DFT results

- CsCuS (Cmcm, No. 63): DD-r²SCANH theoretical widest band gap in the vicinity of the Fermi level 3.733 eV, theoretical energy of the lowest unoccupied state relative to the highest occupied state 3.733 eV
- NbPd6Cu (P4/mmm), neutral Pd vacancy (next to 4 Nb and 8 Pd), 32-atom cell: r²SCAN+D3(BJ) density of states N(E) averaged over approximately EF ± 0.4 eV 0.662 states/eV per atom
- At2Cd (Fdd2, No. 43): DFT-HSE06 CBM effective mass 0.24 m₀
- Cd3MgSe2Te2 (P3m1, No. 156), neutral Mg vacancy (VMg) (next to 3 Se and 1 Te), 48-atom simulation cell, with respect to the elemental phases: DFT-r2SCAN formation energy E_f 4.85 eV
- BaCdPbSrTe4 (P-1, No. 2): DFT (LDA) (remark: doubtful: it includes the strain energy of another functional's geometry) mixing energy relative to SrBa2PbTe4 and SrCd2PbTe4 in the P2/m structure 65.42 meV/atom
- Ge2LaNiZn (100) (I-4m2, No. 119), slab thickness = 4.1 Å: PET-OMat-S (machine-learned potential) surface energy per unit area 1.04 J m-2
- Cl6Cs2NaTi, thin (110)-oriented layer, approx. thickness 11 Å, Br instead of the outermost Cl: DFT-HSE06 magnetic moment 0.10 μB/atom
- Ca3MgO4 (Pmmm, No. 47): HSEsol theoretical widest band gap in the vicinity of the Fermi level 5.530 eV, theoretical energy of the lowest unoccupied state relative to the highest occupied state 5.530 eV
- ordered PbSi0.5Ge3.5 (Imm2, No. 44): DFT-PBEsol cell volume per atom 25.6 Å³/atom
- Mo2NbSe6, ultrathin sheet: DFT-PBEsol density of states N(E) averaged over approximately EF ± 0.4 eV 0.472 states/eV per atom, spin polarization near the Fermi level -3.76 %, maximum atom-resolved spin moment 0.128 μB
- Al2PSb (I-42d), Sn substituting for Sb, 1 in 16: DFT-r2SCAN substitutional energy 1.70 eV
- copper aluminate (CuAl2O4) (Fddd, No. 70): PBEsol+DMFT largest persistent d-electron local moment in the paramagnet 0.946 μB, largest unscreened (instantaneous) d-shell local moment 0.975 μB